Calculated properties

We ran DFT-r2SCAN on spinel MgCr2S4 and found that its mean onsite force constant of the magnesium atoms is 114 N/m, its mean onsite force constant of the chromium atoms is 195 N/m and its mean onsite force constant of the sulfur atoms is 148 N/m.

We ran r2SCAN + SOC on p-type conduction in Cd2 O7 Ta2 in Fd-3m and found that its S at carrier concentration 1e+18 cm⁻³ and T = 900 K is 845 μV/K, its S at carrier concentration 1e+19 cm⁻³ and T = 900 K is 646 μV/K, its S at carrier concentration 1e+20 cm⁻³ and T = 900 K is 448 μV/K and its S at carrier concentration 1e+21 cm⁻³ and T = 900 K is 248 μV/K.

When conduction electrons in Cs2 Se3 Sn1 in C2/m is calculated with HSE06 + SOC, the S at carrier concentration 1e+18 cm⁻³ and T = 600 K is -625 μV/K, the S at carrier concentration 1e+19 cm⁻³ and T = 600 K is -429 μV/K, the S at carrier concentration 1e+20 cm⁻³ and T = 600 K is -247 μV/K and the S at carrier concentration 1e+21 cm⁻³ and T = 600 K is -99 μV/K.

When conduction electrons in layered antiperovskite Li7O2Br3 in I4/mmm is calculated with HSE06 + SOC, the maximum S²σ/τ at 300 K is 8.7 ×10¹⁰ W/(m K² s), the maximum S²σ/τ at 600 K is 27 ×10¹⁰ W/(m K² s) and the maximum S²σ/τ at 900 K is 46 ×10¹⁰ W/(m K² s).

When B2 Ba1 F2 O6 Zn3 in P-3 is calculated with DFT-r2SCAN, the mean onsite force constant of the barium atoms is 74 N/m, the mean onsite force constant of the zinc atoms is 184 N/m, the mean onsite force constant of the boron atoms is 621 N/m, the mean onsite force constant of the oxygen atoms is 336 N/m and the mean onsite force constant of the fluorine atoms is 78 N/m.

We ran r2SCAN + SOC on conduction electrons in Fe1 Pt1 Sb2 Zr2 in I-42d (remark: The undoped crystal's own electrons and holes change the coefficient by 10 μV/K or more up to 10¹⁸ per cm³ at 900 K, and the second set's often at heavier doping and lower temperature too. Those values hang on the gap, and on giving electrons and holes the same relaxation time. HSE06 gives these bands a gap of 1.54 eV) and found that its S at carrier concentration 1e+18 cm⁻³ and T = 900 K is -467 μV/K, its S at carrier concentration 1e+19 cm⁻³ and T = 900 K is -621 μV/K, its S at carrier concentration 1e+20 cm⁻³ and T = 900 K is -431 μV/K and its S at carrier concentration 1e+21 cm⁻³ and T = 900 K is -238 μV/K.

When ZnGaAlO4 in Imma (at 300 K) is calculated with DFT-r2SCAN, the median phonon MFP for thermal transport is 130 nm, the κ-weighted median phonon speed is 4.2 km s⁻¹ and the median lifetime of heat-carrying phonons is 30 ps.

We ran DFT-r2SCAN on B1 Ga1 O4 Pb1 in Pnma (evaluated at temperature T = 300 K) and found that its median phonon MFP for thermal transport is 32 nm, its κ-weighted median phonon speed is 2.1 km s⁻¹ and its median lifetime of heat-carrying phonons is 15 ps.

When HgC4N3H5Cl2 in P21/m is calculated with r2SCAN+rVV10, the vibrational Helmholtz energy A_vib at 50 K is 177 meV/atom, the vibrational Helmholtz energy A_vib at 100 K is 175 meV/atom, the vibrational Helmholtz energy A_vib at 200 K is 165 meV/atom, the vibrational Helmholtz energy A_vib at 298 K is 150 meV/atom, the vibrational Helmholtz energy A_vib at 600 K is 82 meV/atom and the vibrational Helmholtz energy A_vib at 1000 K is -50 meV/atom.

We ran r2SCAN and PBEsol+U on Ga2 Mn1 Se4 in I-42m and found that its highest LO frequency of the IR-active modes is 289 cm⁻¹.

When p-type conduction in Ca1 O2 Sr1 in P4/mmm is calculated with r2SCAN + SOC, the maximum S²σ/τ at 300 K is 42 ×10¹⁰ W/(m K² s), the maximum S²σ/τ at 600 K is 100 ×10¹⁰ W/(m K² s) and the maximum S²σ/τ at 900 K is 140 ×10¹⁰ W/(m K² s).

When As1 O1 Sb1 Sr4 in I4mm is calculated with r2SCAN+rVV10 (remark: without LO-TO splitting), the maximum zone-center phonon frequency (no LO-TO splitting) is 331 cm⁻¹.

We ran r2SCAN+rVV10 on Ba2YAlS5 in Cmc21 (at 300 K) and found that its median speed of heat-carrying phonons along the lowest-κ direction is 1.9 km s⁻¹ and its τ_median of heat carriers along the axis of smallest κ is 27 ps.

We ran r2SCAN+rVV10 on CaSn2N2 in R-3m and found that its one-dimensional rms displacement of Ca atoms at 0 K is 0.045 Å, its one-dimensional rms displacement of Sn atoms at 0 K is 0.036 Å and its one-dimensional rms displacement of N atoms at 0 K is 0.057 Å.

When conduction electrons in As3 In1 Zn4 in R-3m is calculated with HSE06 + SOC, the S at carrier concentration 1e+18 cm⁻³ and T = 900 K is -18 μV/K, the S at carrier concentration 1e+19 cm⁻³ and T = 900 K is -18 μV/K, the S at carrier concentration 1e+20 cm⁻³ and T = 900 K is -20 μV/K and the S at carrier concentration 1e+21 cm⁻³ and T = 900 K is -33 μV/K.

We ran r2SCAN+rVV10 on SbBO3 in P21/c (at 300 K) and found that its frequency at 50% cumulative lattice thermal conductivity for 100 nm grains is 54 cm⁻¹ and its frequency at 90% cumulative lattice thermal conductivity for 100 nm grains is 378 cm⁻¹.